First-principles data

## NaCu4S4 (P-3m1), (10-10) surface
PBE results
work function: 4.41 eV

## Ca5Si3 (I4/mcm), (001) surface
r2SCAN results
work function: 3.91 eV

## (010) LuGe surface (Cmcm)
PBE results
work function: 2.85 eV

## (310) InMg2 surface (Cmcm)
r2SCAN results
work function: 3.88 eV

## (11-20) RhBa surface (P63/mmc)
PBE results
work function: 2.42 eV

## (01-12) Rh7Ca3Li2 surface (R-3m)
r2SCAN results
work function: 3.52 eV

## LiPt (P63/mmc), (0001) surface
PBE results
work function: 2.59 eV

## (011) GaAcGe surface (Imma)
r2SCAN results
work function: 2.19 eV

## (112) MgPrGe surface (P4/nmm)
r2SCAN results
work function: 3.35 eV

## (121) Mg4Ca3Ge4 surface (Immm)
r2SCAN results
work function: 3.72 eV

## AgCd (Pm-3m), (210) surface
r2SCAN results
work function: 4.08 eV

## (110) antiperovskite PbSc3B surface
r2SCAN+rVV10 results
work function: 2.58 eV

## (110) AuPdSr2 surface (Fm-3m)
r2SCAN results
work function: 2.41 eV

## (001) SnThSb3 surface (P4/nmm)
r2SCAN+rVV10 results
work function: 4.54 eV

## (0001) Ir3Lu5 surface (P63/mcm), another termination
r2SCAN results
work function: 3.11 eV

## (11-20) Pd2CaBa2 surface (R-3)
r2SCAN results
work function: 2.17 eV

## (111) PtNiGe surface (P4/nmm), nonmagnetic calculation
r2SCAN results
work function: 5.03 eV

## (001) ThCr2Si2-type Co2SrSi2 surface (I4/mmm), nonmagnetic calculation
PBE results
work function: 1.73 eV

## Ba2La2Rh7 (P-3m1), (0001) surface
PBE results
work function: 1.76 eV

## (331) Pb2Pd surface (Fm-3m)
r2SCAN+rVV10 results
work function: 4.08 eV

## (112) Ni2LaSi2 surface (I4/mmm), nonmagnetic calculation
r2SCAN results
work function: 3.57 eV

## (11-21) Pt2Cs surface (P6/mmm)
PBE results
work function: 2.61 eV

## (211) NiSc surface (Pm-3m), nonmagnetic calculation
r2SCAN results
work function: 3.30 eV

## rammelsbergite (NiAs2) (Pnnm), (101) surface, no spin
PBE results
work function: 4.88 eV